Simulation summary

| crystal | space group | case | functional | remark | result |
|---|---|---|---|---|---|
| Ru2Al3 | I4/mmm | free-standing 1.86 nm thick (101) film, 31 atomic layers, both faces Al-terminated and cut 0.58 Å above the next Al layer | DFT-r2SCAN | not checked against measurements | formation energy per atom relative to the bulk compound at 0 K (chemical potential of excess atoms taken from aluminum metal) 0.165 eV/atom; excess energy per unit nominal surface area at 0 K with metallic aluminum as the reference for surplus atoms 1.82 J m-2 |
| ordered Hf0.5Zr0.5O2 | No. 7 | complex of a substitutional W impurity at the Hf site and H in an interstitial position, polar orthorhombic phase, Hf and Zr in alternate (001) planes, charge -1, spin 1, about C1 symmetry, nucleus: W with 1 H at 1.70 Å and 6 O at 2.05 to 2.20 Å, part of the defect and with the most spin | r2SCAN on HSE06 geometries | - | Voronoi spin population of the atom 1.412 electrons |
| the reaction Ru(tmm)(CO)3* → Ru(CO)3* + tmm* on Ru(10-15) precovered with 2.4 tmm per nm² | - | 1.69 nm² cell, tmm: trimethylenemethane | optB88-vdW//rev-vdW-DF2 | the same calculation in rev-vdW-DF2 missed its lab check on clean surfaces' barriers; the barrier may be far too high, as the path may not begin at the reactant's lowest pose; the clean surface's value is doubtful | transition-state energy relative to that on the clean surface, both referenced to the gas phase 2.08 eV |
| interstitial hydrogen close to the interface between Al2SiO5 and GaN(0001) | - | 3.9 Å into the GaN from interface 1, the Ga face, (0001), of GaN against Al2SiO5, bonded to 1 N at charge +1, bonded to 3 Ga at charge -1, Fermi level at the VBM of GaN, against H2 molecules | DFT-HSE06 | one site in one model; its depth differs with its charge; not checked against measurements | defect formation energy E_f for q = -1 4.92 eV |
| MgO | Fm-3m | Re on Mg's site, charge -1, no free-carrier scattering | r2SCAN + T-matrix and Boltzmann transport | this method missed its lab check on dopants that give free carriers; the defect's scattering is probably a little low | concentration of defects at which the phonon thermal conductivity at 300 K falls by 10% 1.1e+19 per cm³; concentration of defects at which the phonon thermal conductivity at 300 K falls by 50% 1.7e+20 per cm³ |
| germanium | - | complex of substitutional Al and substitutional N, overall spin moment 1 μB when the defect charge is -1, 0 μB when it is -2 | DFT-r2SCAN | one charge is never the lowest (negative U); this method missed its lab check | E(2-/-) - E_VBM 0.36 eV; E_CBM - E(2-/-) 0.09 eV |
| In-Ga-Zn oxide (amorphous, 2:1:3 metal atomic ratio) | - | O atom (bonded to 1 In, 1 Ga and 1 Zn; to 2 In, 1 Ga and 1 Zn without the defect; 1.70 Å from the defect) at interstitial H (charge -1; as a hydroxyl; nearest metals Zn at 2.4 Å, Zn at 2.5 Å, Ga at 2.5 Å, In at 2.8 Å and Ga at 3.0 Å) | HSE06 on r2SCAN geometries | such values missed their lab check; a learned potential made the glass; metals trap two of the electrons, and in HSE06 such forms are almost never as stable as charge +1; includes a lasting rearrangement of the glass | ¹⁷O quadrupolar coupling constant C_Q 2.24 MHz |
| amorphous Al2SiO5 | - | reaction Al-O + HBr → Al-Br + H-O of one molecule with one Al-O bond, at one 2.09 Å bond picked for a low transition state, with the attacked Al bonded to 5 O, and the leaving O to 1 Si and 2 Al at angles of 92° and 132° to the bond | PBE0-D3(BJ) on r2SCAN+rVV10 geometries | not checked against measurements; a learned potential made the glass; the search is unsure in glasses with a metal | energy of the molecular precursor state relative to the gas-phase molecule plus the empty glass -0.62 eV |
| aqueous-phase rupture of the Si–O linkage by the OH⁻ ion in tin silicate modeled as the cluster SiF3-OSn(OH)3 | - | plus 3 explicit H2O, etchant conc. 1 M, proceeding associatively on a path other than the lowest found | ωB97M-V/SMD//B3LYP-D4 | this method missed its lab check; the metal has fewer neighbors than in many solids, so may react far more easily than its film; the metal may hold too few waters; forms with a further bridge, which can be much lower, were left out | effective activation Gibbs energy at 25 °C (maximum rise above the lowest preceding minimum, reactants included) 32.7 kJ/mol |
| Si2Cl6* → SiCl2SiCl3* + Cl* on Si-terminated C54-TiSi2(111) with preadsorbed CH3 at 8.8 nm⁻² | - | lateral cell area: 1.36 nm² | RPBE//rev-vdW-DF2 | the surface itself rearranges; may include a further rebuilding of the surface; the barrier may be too low, as DFT didn't follow the whole path | apparent activation energy relative to the gas-phase reactant 2.77 eV |
| α-quartz SiO2(0001) with 9.7 geminal silanols per nm², after 9.7 exchanges per nm² of OH for F | - | one impact of a neutral 50 eV Ar atom, incident along the normal, on a line that passes 1.19 Å from F 1.3 Å above the top and 1.39 Å from Si at the top, slab at 0 K, depths below the host's highest atom, negative above it | r2SCAN molecular dynamics | one trajectory, not a mean | E_kin,slab(t = 28.3 fs) 9.68 eV; E_kin,slab(t = 34.3 fs) 11.76 eV; E_kin,slab(t = 39 fs) 19.27 eV; E_kin,slab(t = 81.8 fs) 18.77 eV; E_kin,slab(t = 204.6 fs) 14.99 eV; E_kin,slab(t = 322.2 fs) 13.42 eV |
| dissociation of adsorbed Si3H8 into adsorbed SiH3SiH2 and SiH3 on the Si-terminated (112) surface of tetragonal WSi2 carrying 14.5 Si adatoms per nm² | - | lateral cell area: 1.24 nm² | harmonic transition-state theory on optB88-vdW//rev-vdW-DF2 | the same calculation in rev-vdW-DF2 missed its lab check on clean surfaces' barriers; an adsorbed state may be short-lived; the surface itself rearranges; the layer rearranges into a lower form than its reference; the search may have missed a lower arrangement of the layer | log10 of the reverse rate constant in s⁻¹ at 300 °C, per site at unit coverages -12.4 |